{"formula": "anilite (Cu7S4)", "xc": "DFT-r2SCAN", "colour CIELAB (L*)": 61, "colour CIELAB (a*)": 0.00, "colour CIELAB (b*)": -6, "colour CIELAB (C*)": 6}
{"formula": "Au6CuPt2", "sg": "#12", "xc": "DFT-r2SCAN", "colour CIELAB (L*)": 82, "colour CIELAB (a*)": 0.00, "colour CIELAB (b*)": 5, "colour CIELAB (C*)": 5}
{"formula": "Au2Pd8Se", "sg": "#44", "xc": "DFT-r2SCAN", "colour CIELAB (L*)": 81, "colour CIELAB (a*)": 2, "colour CIELAB (b*)": 3, "colour CIELAB (C*)": 3}
{"formula": "In6Ni4Sr", "sg": "#121", "xc": "DFT-r2SCAN", "colour CIELAB (L*)": 80, "colour CIELAB (a*)": 0.00, "colour CIELAB (b*)": -1, "colour CIELAB (C*)": 1}
{"formula": "Pb", "sg": "#225", "xc": "DFT-r2SCAN", "colour CIELAB (L*)": 87, "colour CIELAB (a*)": 1, "colour CIELAB (b*)": -2, "colour CIELAB (C*)": 2}
{"formula": "Zn5Ag", "sg": "#38", "xc": "DFT-r2SCAN", "colour CIELAB (L*)": 88, "colour CIELAB (a*)": 0.00, "colour CIELAB (b*)": -4, "colour CIELAB (C*)": 4}
{"formula": "Ba2CaIn3Sn4", "sg": "P-4m2", "xc": "DFT-r2SCAN", "colour CIELAB (L*)": 78, "colour CIELAB (a*)": 1, "colour CIELAB (b*)": 1, "colour CIELAB (C*)": 2}
{"formula": "AuRu5Sc6", "sg": "#71", "xc": "DFT-r2SCAN", "colour CIELAB (L*)": 73, "colour CIELAB (a*)": 1, "colour CIELAB (b*)": 8, "colour CIELAB (C*)": 8}
{"formula": "ordered Ba0.5Sr0.5In3", "sg": "#25", "xc": "DFT-r2SCAN", "colour CIELAB (L*)": 83, "colour CIELAB (a*)": 0.00, "colour CIELAB (b*)": -1, "colour CIELAB (C*)": 1}
{"formula": "Zn4Ni5Mn", "sg": "#123", "xc": "DFT-r2SCAN", "colour CIELAB (L*)": 79, "colour CIELAB (a*)": -1, "colour CIELAB (b*)": 11, "colour CIELAB (C*)": 11}
{"formula": "Bi2SnAu4Sb", "sg": "#139", "xc": "r2SCAN+rVV10", "colour CIELAB (L*)": 92, "colour CIELAB (a*)": -1, "colour CIELAB (b*)": -2, "colour CIELAB (C*)": 2}
{"formula": "Rh3Te2", "sg": "#11", "xc": "DFT-r2SCAN", "colour CIELAB (L*)": 80, "colour CIELAB (a*)": 1, "colour CIELAB (b*)": 3, "colour CIELAB (C*)": 3}